* wurtzite AlN, C dopant on a N site, neutral, 1 unpaired electron, 1e20 defects/cm³, 300 K, relaxation-time approximation: r²SCAN + T-matrix and Boltzmann transport (remark: this method missed its lab check; leaves out scattering by the defect's spin or reorientation) phonon frequency at 50% thermal conductivity accumulation 7.3 THz, Λ_ph at 50% cumulative κ_ph 54 nm
* zinc-blende ZnSe [F-43m], 300 K, relaxation-time approximation: r²SCAN + Boltzmann transport (3- and 4-phonon and isotope scattering) phonon frequency at 10% thermal conductivity accumulation 0.46 THz, phonon frequency at 50% thermal conductivity accumulation 1.5 THz, phonon frequency at 90% thermal conductivity accumulation 3.1 THz
* ZnInGaO4 [R3m], Nb on Zn's site, ordered model, charge +3, no free-carrier scattering, 1e20 defects/cm³, 300 K, relaxation-time approximation: HSE06 (partly with r²SCAN force constants) + T-matrix and Boltzmann transport (remark: the same calculation in r2SCAN missed its lab check on dopants that give free carriers; the defect's scattering is probably a little low; the real, disordered material conducts heat much less well) phonon frequency at 50% thermal conductivity accumulation 1.3 THz, Λ_ph at 50% cumulative κ_ph 220 nm
* zinc-blende InAs [F-43m], Ge on In's site, charge +1, no free-carrier scattering, 1e20 defects/cm³, 300 K, relaxation-time approximation: r²SCAN + T-matrix and Boltzmann transport (remark: this method missed its lab check on dopants that give free carriers; the defect's scattering is probably a little low; the host's gap nearly or wholly closes in this functional) phonon frequency at 50% thermal conductivity accumulation 1.0 THz, Λ_ph at 50% cumulative κ_ph 410 nm
* 4H-SiC [#186], Al dopant on a Si site, 4H polytype, hexagonal (h) Si site, charge -1, no free-carrier scattering, 1e20 defects/cm³, 300 K, relaxation-time approximation: PBEsol (partly with r²SCAN force constants) + T-matrix and Boltzmann transport (remark: the same calculation in r2SCAN missed its lab check on dopants that give free carriers; the defect's scattering is probably a little low) phonon frequency at 50% thermal conductivity accumulation 4.3 THz, Λ_ph at 50% cumulative κ_ph 1000 nm
* B3 AlAs, Cu dopant on an Al site, charge -2, no free-carrier scattering, 1e20 defects/cm³, 300 K, relaxation-time approximation: r²SCAN + T-matrix and Boltzmann transport (remark: this method missed its lab check on dopants that give free carriers; the defect's scattering is probably a little low) phonon frequency at 50% thermal conductivity accumulation 1.6 THz, Λ_ph at 50% cumulative κ_ph 350 nm
* ZB GaAs, Ta dopant on a Ga site, neutral, 2 unpaired electrons, 1e20 defects/cm³, 300 K, relaxation-time approximation: r²SCAN + T-matrix and Boltzmann transport (remark: this method missed its lab check; leaves out scattering by the defect's spin or reorientation) phonon frequency at 50% thermal conductivity accumulation 1.6 THz, Λ_ph at 50% cumulative κ_ph 110 nm
* wurtzite ZnO [#186], zinc monovacancy (V_Zn), charge -2, no free-carrier scattering, 1e20 defects/cm³, 300 K, relaxation-time approximation: PBEsol (partly with r²SCAN force constants) + T-matrix and Boltzmann transport (remark: the same calculation in r2SCAN missed its lab check on dopants that give free carriers; the defect's scattering is probably a little low; a lower structure may have been missed; this charge state may not be the stable one; rough, as an atom is too loosely held to be harmonic) phonon frequency at 50% thermal conductivity accumulation 1.9 THz, Λ_ph at 50% cumulative κ_ph 46 nm